Relaxed structures from a DFT study of an O vacancy holding one H in amorphous In-Ga-Sn oxide (In:Ga:Sn = 4:1:1)

They can include metastable forms and reference structures, such as a clean host or a free molecule. Learned potentials proposed many of the starting structures, and made any amorphous part.

A periodic cell (Ga10HIn40O94Sn10, charge +1), relaxed in r2SCAN:
155
Lattice="12.5734 0 0 0 12.5734 0 0 0 12.5734" pbc="T T T"
Sn 8.437 9.282 0.236
In 11.119 0.626 0.33
Ga 5.111 1.476 0.279
O 0.644 1.253 0.356
O 6.749 2.275 0.362
O 3.852 4.421 0.397
In 4.475 6.45 0.415
In 0.153 3.423 0.455
O 2.657 7.569 0.452
O 5.01 9.278 0.457
Sn 12.055 10.047 0.637
O 1.451 10.533 0.62
O 11.601 5.431 0.865
O 9.218 7.203 0.893
O 12.309 8.057 0.887
Ga 5.613 11.03 0.914
O 8.742 4.424 0.963
In 1.075 6.328 0.977
O 10.758 2.539 1.136
In 2.19 12.499 1.11
O 6.394 6.248 1.153
H 10.797 11.803 1.307
O 3.712 1.631 1.461
In 3.065 9.344 1.606
O 3.821 11.349 1.741
O 1.382 4.264 1.862
In 7.243 3.159 2.102
Sn 9.998 5.608 2.132
O 8.669 9.706 2.116
In 3.56 3.859 2.495
O 4.101 6.139 2.464
O 11.462 10.045 2.578
O 6.189 11.558 2.608
O 1.164 6.758 3.14
In 4.345 0.422 3.227
O 5.794 4.201 3.193
Sn 6.111 6.224 3.208
O 10.567 7.216 3.233
O 1.556 9.406 3.201
O 9.288 0.274 3.309
In 10.489 2.224 3.252
Sn 8.725 8.138 3.279
O 11.908 0.78 3.407
O 8.293 5.969 3.438
O 6.736 8.131 3.409
O 2.163 12.432 3.428
O 6.306 1.558 3.475
O 8.655 3.045 3.51
O 10.991 4.429 3.474
In 12.345 8.341 3.45
O 4.008 8.747 3.485
In 10.85 11.544 3.83
In 0.504 4.82 3.862
Sn 7.443 12.555 4.022
O 3.79 2.401 4.094
Sn 3.142 6.918 4.059
O 2.634 4.878 4.247
In 5.671 9.852 4.261
Ga 1.895 10.745 4.341
O 7.598 10.695 4.659
In 0.836 0.837 4.83
O 0.692 2.942 4.941
O 5.01 6.483 4.934
O 5.029 11.934 4.906
In 9.071 4.397 4.985
O 0.194 11.22 5.011
In 5.681 2.887 5.138
O 9.281 8.698 5.08
O 12.06 8.047 5.538
O 10.471 2.853 5.67
In 2.607 3.324 5.73
O 7.989 0.848 5.827
O 7.24 4.051 5.905
O 0.276 5.42 5.94
O 2.617 7.372 5.946
O 2.788 10.833 5.926
O 10.272 11.439 5.949
O 2.508 1.066 6.239
Sn 10.273 7.505 6.329
O 5.895 9.115 6.288
In 10.027 0.952 6.41
In 8.517 10.279 6.445
Ga 4.054 12.52 6.371
O 4.356 3.931 6.538
O 9.513 5.705 6.485
In 12.101 3.633 6.74
O 12.25 0.772 6.783
O 5.324 1.375 6.844
In 4.668 7.421 6.801
Sn 0.858 7.11 6.9
In 12.244 11.141 7.038
O 0.855 9.086 7.603
Ga 2.511 10.154 7.64
In 7.217 4.936 7.718
O 9.324 8.735 7.655
O 7.195 11.302 7.715
In 7.212 0.919 7.837
O 1.388 3.297 7.793
O 11.533 6.964 7.903
O 3.83 8.937 8.048
Sn 5.58 10.131 8.047
O 4.182 11.619 8.001
In 1.413 1.075 8.102
O 5.465 6.01 8.11
O 9.337 1.287 8.308
In 4.467 2.888 8.286
O 1.432 11.447 8.552
O 6.559 3.11 8.68
O 1.576 6.448 8.724
O 11.179 10.636 8.715
O 11.462 4.054 8.761
O 8.266 6.158 8.968
O 3.215 1.473 9.128
O 6.251 8.557 9.136
In 11.799 8.708 9.078
In 10.23 5.673 9.247
In 8.28 8.316 9.472
In 1.064 4.541 9.577
O 0.053 1.212 9.722
In 10.591 2.082 9.79
O 3.721 4.414 9.752
Ga 5.114 5.682 9.86
O 6.729 0.658 9.972
O 5.519 10.86 10.093
In 4.361 0.086 10.185
O 10.298 7.72 10.162
O 8.497 10.426 10.162
In 10.367 11.222 10.497
In 2.09 7.541 10.626
O 3.033 9.425 10.62
In 1.434 10.731 10.732
Ga 7.151 11.57 10.733
In 6.906 2.767 10.773
O 8.924 3.065 10.768
O 0.37 8.833 10.777
O 4.305 6.958 10.915
In 5.088 8.969 10.944
O 6.375 4.929 11.004
Ga 1.22 1.344 11.1
O 10 0.544 11.177
O 4.734 2.22 11.176
O 1.718 3.145 11.23
O 2.456 12.546 11.347
O 11.546 3.265 11.358
Ga 3.518 3.585 11.399
O 9.8 5.51 11.355
O 0.965 5.876 11.372
O 7.481 8.056 11.533
O 12.172 11.417 11.638
In 10.969 7.188 12.086
Ga 9.919 3.756 12.158
In 7.797 6.008 12.166
O 10.314 9.608 12.18
O 5.217 12.363 12.211
O 7.315 10.919 12.499

A periodic cell (Ga10HIn40O94Sn10, charge +1), relaxed in HSE06:
155
Lattice="12.5734 0 0 0 12.5734 0 0 0 12.5734" pbc="T T T"
Sn 8.421 9.312 0.225
In 11.131 0.624 0.314
O 0.652 1.246 0.349
Ga 5.108 1.49 0.284
O 6.734 2.302 0.378
O 3.86 4.401 0.404
In 4.449 6.431 0.427
O 5.005 9.312 0.446
In 0.148 3.416 0.454
O 2.662 7.567 0.494
Sn 12.058 10.046 0.647
O 1.444 10.538 0.642
O 11.588 5.439 0.838
O 12.3 8.06 0.841
O 9.208 7.181 0.914
Ga 5.605 11.051 0.915
O 8.758 4.417 0.971
In 1.056 6.337 0.96
O 10.783 2.52 1.138
In 2.193 12.494 1.115
O 6.368 6.273 1.159
H 10.85 11.819 1.32
O 3.714 1.617 1.471
In 3.064 9.348 1.618
O 1.368 4.274 1.846
O 3.812 11.351 1.754
In 7.25 3.155 2.119
Sn 10.009 5.6 2.134
O 8.637 9.668 2.107
In 3.556 3.866 2.5
O 4.101 6.114 2.477
O 11.469 10.049 2.581
O 6.187 11.595 2.6
O 1.159 6.756 3.133
In 4.344 0.426 3.231
In 10.488 2.221 3.231
O 5.819 4.21 3.198
Sn 6.104 6.226 3.211
O 10.576 7.219 3.208
O 1.559 9.403 3.219
O 9.285 0.252 3.298
Sn 8.727 8.112 3.268
O 8.303 5.965 3.424
O 6.747 8.111 3.45
O 2.147 12.445 3.433
O 11.885 0.79 3.468
O 6.319 1.562 3.508
O 8.673 3.046 3.51
O 11.009 4.417 3.453
In 12.348 8.342 3.459
O 4.014 8.726 3.474
In 10.858 11.546 3.84
In 0.506 4.818 3.86
Sn 7.451 12.553 4.014
O 3.806 2.417 4.086
Sn 3.135 6.91 4.053
O 2.623 4.873 4.241
In 5.658 9.838 4.277
Ga 1.877 10.76 4.342
O 7.556 10.705 4.673
In 0.835 0.842 4.851
O 4.994 6.483 4.931
O 4.993 11.922 4.892
O 0.703 2.946 4.955
In 9.069 4.387 4.99
O 9.301 8.72 5.048
O 0.183 11.225 5.024
In 5.687 2.885 5.148
O 12.052 8.035 5.53
O 10.479 2.871 5.704
In 2.613 3.319 5.719
O 8.01 0.818 5.831
O 7.245 4.045 5.92
O 0.284 5.424 5.935
O 2.606 7.353 5.935
O 2.767 10.837 5.924
O 10.27 11.455 5.951
O 2.513 1.072 6.246
Sn 10.26 7.529 6.316
O 5.859 9.109 6.295
In 10.038 0.967 6.415
O 9.54 5.729 6.423
In 8.521 10.296 6.427
Ga 4.055 12.517 6.371
O 4.352 3.9 6.544
In 12.107 3.661 6.749
O 12.26 0.757 6.795
O 5.345 1.365 6.845
In 4.647 7.417 6.794
Sn 0.846 7.114 6.887
In 12.243 11.15 7.048
O 9.28 8.738 7.626
O 0.853 9.081 7.584
Ga 2.508 10.152 7.628
In 7.192 4.935 7.724
O 7.191 11.279 7.717
In 7.221 0.89 7.831
O 1.375 3.295 7.802
O 11.515 6.988 7.886
O 3.822 8.933 8.043
Sn 5.571 10.12 8.049
O 4.188 11.601 7.985
In 1.418 1.078 8.105
O 5.465 6.033 8.118
O 9.343 1.299 8.306
In 4.479 2.874 8.29
O 1.43 11.439 8.551
O 6.549 3.126 8.696
O 1.547 6.446 8.711
O 11.181 10.611 8.711
O 11.468 4.091 8.77
O 8.288 6.171 8.905
O 3.235 1.457 9.115
In 11.822 8.698 9.072
In 10.232 5.697 9.244
O 6.251 8.584 9.17
In 8.28 8.318 9.463
In 1.062 4.542 9.572
O 0.06 1.224 9.72
In 10.588 2.077 9.799
O 3.746 4.409 9.754
Ga 5.122 5.687 9.87
O 6.735 0.658 9.963
O 5.504 10.872 10.093
In 4.364 0.093 10.201
O 10.307 7.729 10.158
O 8.506 10.424 10.174
In 10.38 11.197 10.495
In 2.096 7.528 10.604
O 3.026 9.405 10.624
O 0.399 8.825 10.742
In 1.44 10.717 10.727
Ga 7.148 11.565 10.715
In 6.906 2.775 10.777
O 8.923 3.031 10.792
O 4.316 6.957 10.934
O 6.404 4.943 10.997
In 5.064 8.983 10.95
Ga 1.225 1.337 11.098
O 10.042 0.519 11.162
O 4.737 2.227 11.181
O 1.723 3.133 11.216
O 9.767 5.522 11.341
O 2.45 12.531 11.336
O 11.537 3.267 11.366
Ga 3.513 3.588 11.396
O 1.055 5.849 11.369
O 7.528 8.055 11.537
O 12.178 11.376 11.632
Ga 9.915 3.779 12.147
In 10.9 7.21 12.104
In 7.783 6.018 12.2
O 10.305 9.613 12.204
O 5.205 12.38 12.218
O 7.306 10.935 12.487

A periodic cell (Ga10HIn40O94Sn10, charge +1), relaxed in r2SCAN:
155
Lattice="12.5734 0 0 0 12.5734 0 0 0 12.5734" pbc="T T T"
In 11.226 0.617 0.196
Sn 8.44 9.314 0.23
O 0.729 1.303 0.339
Ga 5.131 1.5 0.284
O 6.777 2.283 0.349
In 0.2 3.46 0.419
O 3.87 4.424 0.395
In 4.503 6.443 0.423
O 2.683 7.569 0.46
O 5.012 9.302 0.467
O 1.482 10.535 0.598
Sn 12.089 10.058 0.672
O 11.639 5.415 0.888
O 9.254 7.168 0.92
O 12.327 8.063 0.917
Ga 5.618 11.045 0.915
O 8.779 4.364 0.97
In 1.103 6.338 1.012
O 10.816 2.483 1.117
In 2.219 12.51 1.074
O 6.417 6.238 1.173
O 3.725 1.654 1.46
H 11.361 12.051 1.533
In 3.08 9.348 1.62
O 3.808 11.374 1.787
O 1.401 4.259 1.873
In 7.23 3.163 2.103
Sn 10.023 5.563 2.143
O 8.639 9.665 2.122
In 3.562 3.85 2.496
O 4.108 6.129 2.47
O 11.418 10.027 2.591
O 6.186 11.485 2.618
O 9.2 0.14 3.015
In 10.334 2.102 3.078
In 4.298 0.437 3.241
O 5.783 4.189 3.193
Sn 6.12 6.207 3.23
O 1.161 6.746 3.166
O 1.542 9.421 3.17
O 10.592 7.157 3.265
Sn 8.746 8.09 3.272
O 6.276 1.534 3.431
O 8.305 5.93 3.417
O 2.039 12.476 3.411
O 10.967 4.334 3.48
O 6.76 8.098 3.466
In 12.341 8.336 3.463
O 4.008 8.729 3.491
O 8.6 2.988 3.565
In 0.489 4.78 3.869
In 10.69 11.438 3.892
Sn 7.44 12.544 3.955
O 3.792 2.395 4.1
Sn 3.144 6.895 4.07
O 11.4 0.857 4.245
In 5.683 9.848 4.244
O 2.628 4.861 4.252
Ga 1.852 10.754 4.33
O 7.603 10.708 4.658
In 0.797 0.81 4.919
O 5.008 6.464 4.945
O 5.002 11.93 4.888
O 0.695 2.924 4.972
In 9.118 4.38 5.002
O 9.362 8.775 5.022
O 0.154 11.178 5.002
In 5.701 2.877 5.127
O 12.066 8.063 5.55
O 8.079 0.835 5.737
In 2.621 3.307 5.737
O 7.243 4.056 5.87
O 0.281 5.437 5.932
O 2.755 10.847 5.913
O 10.385 3.043 6.039
O 2.629 7.368 5.954
O 10.253 11.394 6.001
In 10.148 0.988 6.297
O 2.538 1.068 6.254
Sn 10.255 7.549 6.324
O 5.914 9.129 6.289
O 9.334 5.83 6.443
Ga 4.082 12.53 6.372
O 4.375 3.922 6.526
In 8.488 10.29 6.453
O 5.385 1.368 6.831
In 12.155 3.678 6.809
In 4.688 7.429 6.798
O 12.313 0.708 6.888
Sn 0.86 7.122 6.891
In 12.235 11.097 7.043
O 9.257 8.729 7.64
O 0.871 9.085 7.607
Ga 2.527 10.163 7.632
In 7.286 4.981 7.663
O 7.191 11.322 7.729
In 7.303 0.928 7.785
O 1.433 3.301 7.812
O 11.509 6.963 7.887
O 3.843 8.942 8.04
O 4.186 11.617 7.991
In 1.457 1.051 8.129
O 5.521 6.028 8.099
Sn 5.587 10.136 8.055
O 9.416 1.175 8.256
In 4.531 2.897 8.275
O 1.463 11.427 8.588
O 6.62 3.135 8.655
O 1.552 6.485 8.744
O 11.207 10.559 8.729
O 11.543 4.109 8.847
O 8.282 6.141 9.029
O 3.26 1.492 9.129
In 11.87 8.656 9.112
O 6.259 8.567 9.155
In 10.251 5.68 9.284
In 8.29 8.299 9.48
In 1.094 4.568 9.579
O 0.089 1.209 9.749
In 10.607 2.043 9.741
O 3.78 4.435 9.733
Ga 5.178 5.7 9.852
O 6.758 0.667 9.954
O 5.534 10.873 10.098
In 4.403 0.104 10.183
O 10.327 7.724 10.198
O 8.506 10.396 10.179
In 10.384 11.179 10.478
O 3.057 9.421 10.628
In 6.932 2.771 10.748
O 8.956 3.05 10.719
In 2.121 7.541 10.669
In 1.461 10.735 10.731
Ga 7.181 11.58 10.711
O 0.401 8.834 10.823
O 4.345 6.956 10.924
O 6.402 4.929 11.027
In 5.104 8.979 10.955
Ga 1.298 1.382 11.081
O 9.989 0.503 11.154
O 4.764 2.233 11.172
O 1.759 3.187 11.209
O 2.491 12.552 11.335
O 11.546 3.174 11.38
Ga 3.567 3.617 11.38
O 9.832 5.493 11.387
O 0.978 5.878 11.405
O 7.508 8.05 11.554
O 12.183 11.418 11.641
Ga 9.926 3.725 12.132
In 10.994 7.178 12.122
In 7.826 6.003 12.19
O 10.33 9.661 12.226
O 5.201 12.379 12.234
O 7.317 10.945 12.488

A periodic cell (Ga10HIn40O94Sn10, charge +1), relaxed in HSE06:
155
Lattice="12.5734 0 0 0 12.5734 0 0 0 12.5734" pbc="T T T"
In 11.227 0.607 0.205
Sn 8.423 9.378 0.204
O 0.728 1.284 0.337
Ga 5.119 1.524 0.289
O 6.755 2.314 0.364
In 0.173 3.434 0.45
O 3.874 4.404 0.399
In 4.472 6.422 0.431
O 2.687 7.568 0.497
O 5.005 9.343 0.45
O 1.478 10.538 0.622
Sn 12.095 10.053 0.678
O 11.626 5.415 0.855
O 12.317 8.062 0.868
Ga 5.603 11.072 0.918
O 8.803 4.344 0.974
In 1.083 6.339 0.983
O 9.24 7.125 0.956
In 2.22 12.505 1.079
O 10.866 2.445 1.161
O 6.387 6.255 1.175
O 3.723 1.647 1.475
H 11.316 12.017 1.517
In 3.08 9.351 1.63
O 3.798 11.381 1.804
O 1.387 4.265 1.861
In 7.243 3.154 2.12
Sn 10.037 5.545 2.148
O 8.629 9.629 2.098
In 3.556 3.857 2.501
O 4.11 6.1 2.48
O 11.442 10.03 2.596
O 6.19 11.495 2.617
O 9.213 0.124 3.048
In 10.348 2.092 3.097
O 1.163 6.742 3.149
In 4.298 0.446 3.248
O 5.812 4.194 3.198
Sn 6.117 6.206 3.229
O 10.605 7.159 3.235
Sn 8.753 8.06 3.243
O 1.552 9.414 3.192
O 8.316 5.921 3.405
O 2.026 12.487 3.421
O 6.294 1.53 3.46
O 10.99 4.336 3.474
O 6.775 8.079 3.478
In 12.35 8.33 3.467
O 4.021 8.707 3.473
O 8.627 2.993 3.562
In 0.497 4.782 3.87
In 10.721 11.441 3.905
Sn 7.449 12.535 3.957
O 3.811 2.41 4.095
Sn 3.142 6.889 4.059
O 2.622 4.858 4.247
In 5.68 9.834 4.244
O 11.409 0.856 4.261
Ga 1.839 10.768 4.331
O 7.565 10.713 4.677
In 0.799 0.817 4.935
O 4.998 6.469 4.937
O 4.973 11.925 4.875
O 0.707 2.928 4.981
In 9.121 4.367 5.013
O 9.353 8.764 4.993
O 0.149 11.185 5.014
In 5.708 2.879 5.136
O 12.056 8.048 5.537
O 8.097 0.805 5.746
In 2.625 3.303 5.728
O 7.253 4.044 5.891
O 0.292 5.44 5.932
O 2.618 7.355 5.937
O 2.738 10.853 5.912
O 10.409 3.038 6.038
O 10.257 11.393 6.002
In 10.157 0.988 6.307
O 2.542 1.075 6.261
Sn 10.245 7.561 6.308
O 5.878 9.125 6.291
O 9.37 5.835 6.401
In 8.497 10.295 6.436
Ga 4.084 12.531 6.37
O 4.371 3.893 6.531
O 5.407 1.362 6.832
In 12.158 3.702 6.818
In 4.668 7.428 6.787
O 12.324 0.691 6.895
Sn 0.851 7.129 6.877
In 12.239 11.101 7.052
O 9.233 8.73 7.617
O 0.866 9.088 7.583
Ga 2.528 10.165 7.621
In 7.258 4.981 7.671
O 7.199 11.294 7.737
In 7.309 0.896 7.778
O 1.418 3.3 7.82
O 11.498 6.989 7.87
O 3.839 8.939 8.035
O 4.196 11.601 7.971
In 1.459 1.056 8.133
O 5.517 6.056 8.107
Sn 5.582 10.127 8.051
O 9.416 1.194 8.253
In 4.538 2.886 8.279
O 1.466 11.423 8.589
O 6.598 3.163 8.675
O 1.532 6.489 8.725
O 11.208 10.546 8.729
O 11.551 4.149 8.857
O 8.303 6.162 8.967
O 3.279 1.475 9.112
In 11.885 8.651 9.101
O 6.265 8.601 9.189
In 10.255 5.709 9.272
In 8.293 8.303 9.472
In 1.095 4.576 9.573
O 0.086 1.22 9.746
O 3.795 4.434 9.737
In 10.596 2.028 9.761
O 6.762 0.675 9.943
Ga 5.179 5.706 9.861
O 5.521 10.892 10.098
In 4.4 0.114 10.202
O 10.339 7.733 10.192
O 8.517 10.395 10.215
In 10.403 11.159 10.482
In 2.127 7.538 10.645
O 3.05 9.411 10.626
O 8.946 3.024 10.729
In 1.464 10.728 10.723
Ga 7.176 11.586 10.688
In 6.924 2.788 10.752
O 0.428 8.835 10.782
O 4.356 6.963 10.941
O 6.428 4.951 11.02
In 5.078 8.999 10.957
Ga 1.286 1.376 11.085
O 10.024 0.478 11.152
O 4.76 2.244 11.175
O 1.751 3.173 11.197
O 2.478 12.544 11.326
O 11.521 3.166 11.404
Ga 3.548 3.619 11.376
O 9.79 5.518 11.366
O 1.078 5.859 11.392
O 7.564 8.058 11.565
O 12.189 11.386 11.646
Ga 9.911 3.766 12.101
In 10.91 7.211 12.145
In 7.807 6.021 12.227
O 10.327 9.648 12.243
O 5.177 12.404 12.245
O 7.305 10.989 12.479

A periodic cell (Ga10HIn40O94Sn10, net moment 1 μB), relaxed in r2SCAN:
155
Lattice="12.5734 0 0 0 12.5734 0 0 0 12.5734" pbc="T T T"
Sn 8.552 9.176 0.239
Sn 12.27 9.858 0.203
Ga 5.135 1.436 0.301
In 11.159 0.569 0.365
O 0.688 1.29 0.359
O 6.735 2.303 0.361
O 3.817 4.467 0.366
In 4.468 6.505 0.415
O 2.571 7.538 0.429
O 4.9 9.223 0.407
O 1.627 10.479 0.415
In 0.107 3.439 0.51
O 9.273 7.214 0.746
Ga 5.627 10.932 0.914
O 8.715 4.445 0.982
O 11.525 5.412 1.025
O 12.188 8.038 1.021
In 2.223 12.454 1.01
O 10.738 2.537 1.149
O 6.397 6.264 1.116
In 1.012 6.356 1.124
O 3.678 1.609 1.402
In 3.004 9.346 1.594
H 11.798 10.737 1.72
O 3.866 11.36 1.774
O 1.353 4.308 1.883
O 9.021 9.895 1.999
In 7.241 3.193 2.107
Sn 9.84 5.762 2.215
In 3.564 3.911 2.463
O 4.104 6.203 2.454
O 6.292 11.219 2.634
In 10.547 11.493 3.008
O 9.059 0.311 3.081
O 1.294 9.554 3.081
In 4.224 0.463 3.233
O 5.735 4.22 3.159
Sn 6.215 6.281 3.175
O 11.748 0.675 3.345
In 10.409 2.229 3.252
O 1.078 6.826 3.256
O 10.316 7.347 3.344
O 6.889 8.226 3.259
O 6.204 1.47 3.364
O 2.113 12.414 3.378
O 10.879 4.51 3.53
O 8.176 5.71 3.462
O 3.835 8.786 3.501
O 8.546 2.921 3.593
In 12.166 8.425 3.565
Sn 8.827 8.813 3.657
In 0.42 4.842 3.905
O 3.748 2.426 4.04
Sn 7.328 12.461 4.006
Sn 3.129 6.889 4.082
O 10.635 9.8 4.104
O 2.6 4.885 4.213
In 5.639 9.773 4.206
Ga 1.886 10.723 4.338
O 7.835 10.544 4.618
In 0.715 0.767 4.77
O 0.659 2.882 4.83
O 5.144 11.947 4.846
O 5.062 6.588 4.869
In 9.028 4.375 4.986
In 5.663 2.904 5.059
O 0.338 11.274 5.197
O 10.443 2.781 5.575
O 12.014 7.821 5.626
O 8.7 8.214 5.562
In 2.557 3.288 5.671
O 7.933 0.759 5.76
O 2.973 10.678 5.816
O 7.206 4.013 5.927
O 0.341 5.263 6.027
O 2.624 7.288 6.001
O 2.525 1.005 6.148
O 5.845 9.14 6.225
Ga 4.112 12.525 6.323
In 9.957 0.933 6.376
O 4.308 3.953 6.449
O 10.223 11.479 6.42
Sn 10.245 7.359 6.456
O 9.584 5.498 6.642
In 8.601 10.222 6.573
In 12.084 3.434 6.718
O 12.235 0.939 6.796
O 5.339 1.421 6.764
In 4.703 7.412 6.793
Sn 0.859 6.979 6.979
In 12.173 11.241 7.099
Ga 2.467 10.026 7.484
O 7.174 11.291 7.643
In 7.249 4.92 7.726
O 0.878 8.938 7.693
In 7.186 0.914 7.805
O 1.415 3.259 7.751
O 9.671 8.797 7.86
In 1.481 1.077 8.043
O 11.567 6.828 8.02
O 3.848 8.937 8.023
Sn 5.566 10.143 8.001
O 4.273 11.691 7.96
O 5.474 5.988 8.095
In 4.469 2.948 8.21
O 9.27 1.4 8.27
O 1.535 11.445 8.375
O 6.551 3.1 8.677
O 11.455 3.947 8.755
O 1.577 6.343 8.839
O 8.27 6.199 8.951
O 11.572 10.716 8.996
O 3.265 1.509 9.068
O 6.273 8.57 9.081
In 11.692 8.675 9.095
In 10.206 5.583 9.243
In 8.302 8.324 9.513
In 0.953 4.447 9.557
O 0.096 1.23 9.674
O 3.768 4.393 9.74
In 10.58 2.068 9.784
Ga 5.114 5.684 9.853
O 6.697 0.62 9.955
O 8.472 10.487 10.02
In 4.403 0.131 10.14
O 5.468 10.841 10.079
O 10.308 7.635 10.253
O 2.925 9.383 10.505
In 1.414 10.828 10.472
In 10.324 11.269 10.5
In 1.991 7.522 10.704
In 6.885 2.746 10.768
O 8.904 2.99 10.808
Ga 7.106 11.517 10.752
O 4.262 6.949 10.9
O 0.282 8.927 10.909
In 4.991 8.963 10.868
O 6.387 4.925 10.973
Ga 1.201 1.383 11.095
O 10 0.568 11.21
O 4.723 2.185 11.2
O 1.71 3.204 11.197
O 2.469 0.007 11.252
O 9.786 5.376 11.327
O 11.55 3.242 11.382
Ga 3.535 3.578 11.383
O 0.628 6.011 11.463
O 7.484 8.042 11.508
O 12.242 11.561 11.618
In 11.115 6.902 12.046
In 7.813 5.992 12.126
O 10.317 9.75 12.058
Ga 9.884 3.671 12.22
O 5.295 12.32 12.233
O 7.301 10.749 12.467

A periodic cell (Ga10HIn40O94Sn10, net moment 1 μB), relaxed in HSE06:
155
Lattice="12.5734 0 0 0 12.5734 0 0 0 12.5734" pbc="T T T"
Sn 8.564 9.178 0.22
Sn 12.28 9.855 0.188
In 11.171 0.567 0.343
O 0.699 1.293 0.348
Ga 5.137 1.437 0.304
O 6.719 2.328 0.372
O 3.82 4.45 0.369
In 4.45 6.488 0.425
O 4.879 9.246 0.391
O 1.627 10.48 0.432
In 0.098 3.441 0.516
O 2.575 7.533 0.457
O 9.278 7.212 0.753
Ga 5.624 10.931 0.916
O 8.723 4.449 0.993
O 11.507 5.411 1.025
O 12.187 8.039 0.991
In 2.233 12.45 0.998
O 10.756 2.529 1.149
O 6.379 6.29 1.124
In 0.995 6.369 1.131
O 3.68 1.585 1.403
In 3.002 9.35 1.604
H 11.804 10.723 1.701
O 3.856 11.365 1.784
O 1.339 4.32 1.874
O 8.989 9.885 1.985
In 7.245 3.189 2.116
Sn 9.845 5.77 2.222
In 3.566 3.932 2.472
O 4.099 6.174 2.463
O 6.278 11.204 2.643
In 10.51 11.51 2.942
O 9.018 0.307 3.048
O 1.297 9.55 3.112
In 4.208 0.468 3.24
In 10.402 2.233 3.236
O 5.754 4.225 3.159
Sn 6.22 6.28 3.179
O 1.07 6.824 3.261
O 10.319 7.365 3.331
O 6.902 8.212 3.293
O 11.693 0.671 3.421
O 6.201 1.465 3.386
O 2.099 12.425 3.39
O 10.886 4.512 3.522
O 8.181 5.709 3.456
O 3.848 8.756 3.485
O 8.558 2.928 3.589
In 12.165 8.44 3.591
Sn 8.836 8.824 3.647
In 0.419 4.844 3.91
O 3.759 2.442 4.026
Sn 7.317 12.452 4.002
Sn 3.126 6.881 4.079
O 10.635 9.832 4.05
O 2.587 4.883 4.214
In 5.643 9.76 4.205
Ga 1.873 10.74 4.353
O 7.828 10.548 4.618
In 0.7 0.77 4.781
O 0.668 2.883 4.836
O 5.125 11.952 4.838
O 5.054 6.584 4.862
In 9.026 4.377 4.98
In 5.671 2.899 5.062
O 0.352 11.291 5.243
O 10.444 2.792 5.589
O 12.005 7.825 5.637
O 8.74 8.257 5.551
In 2.564 3.273 5.658
O 7.935 0.732 5.759
O 2.967 10.661 5.817
O 7.209 4.015 5.93
O 0.328 5.266 6.027
O 2.618 7.258 6
O 2.538 1.008 6.153
O 5.823 9.134 6.223
Ga 4.125 12.529 6.328
In 9.946 0.951 6.369
O 4.307 3.917 6.449
O 10.217 11.506 6.441
Sn 10.242 7.369 6.464
O 9.593 5.519 6.596
In 8.617 10.235 6.563
In 12.085 3.438 6.714
O 12.243 0.951 6.808
O 5.367 1.417 6.772
In 4.689 7.412 6.782
Sn 0.853 6.967 6.984
In 12.159 11.292 7.119
Ga 2.455 10.012 7.476
O 7.179 11.262 7.648
O 1.404 3.254 7.741
In 7.236 4.922 7.722
O 0.894 8.9 7.712
In 7.196 0.879 7.806
O 9.652 8.79 7.863
In 1.496 1.082 8.041
O 11.558 6.834 8.016
O 3.85 8.938 8.014
Sn 5.563 10.132 7.998
O 4.296 11.686 7.95
O 5.483 6.013 8.097
In 4.492 2.939 8.211
O 9.267 1.413 8.262
O 1.531 11.435 8.381
O 6.553 3.12 8.693
O 11.446 3.958 8.756
O 8.294 6.205 8.9
O 1.545 6.313 8.852
O 11.546 10.696 8.976
O 3.288 1.501 9.051
O 6.27 8.594 9.113
In 11.701 8.669 9.091
In 10.211 5.601 9.25
In 0.94 4.416 9.534
In 8.301 8.322 9.51
O 0.112 1.258 9.664
O 3.812 4.385 9.738
In 10.573 2.076 9.785
O 6.696 0.612 9.949
Ga 5.131 5.694 9.859
O 8.477 10.485 10.038
In 4.416 0.141 10.143
O 5.446 10.846 10.083
O 10.328 7.63 10.255
O 2.902 9.352 10.499
In 1.429 10.822 10.47
In 10.332 11.254 10.496
In 1.968 7.507 10.714
Ga 7.093 11.499 10.749
In 6.889 2.758 10.772
O 8.904 2.959 10.842
O 4.268 6.943 10.917
O 0.287 8.937 10.896
In 4.951 8.972 10.865
O 6.415 4.941 10.971
Ga 1.208 1.385 11.09
O 2.473 0.006 11.241
O 10.052 0.558 11.18
O 4.73 2.184 11.204
O 1.721 3.208 11.164
O 9.769 5.376 11.319
O 11.551 3.252 11.39
Ga 3.542 3.58 11.373
O 0.622 6.031 11.494
O 7.533 8.028 11.504
O 12.264 11.544 11.598
In 11.104 6.89 12.051
O 10.323 9.764 12.062
Ga 9.885 3.683 12.225
In 7.812 5.999 12.157
O 5.306 12.325 12.242
O 7.292 10.729 12.46
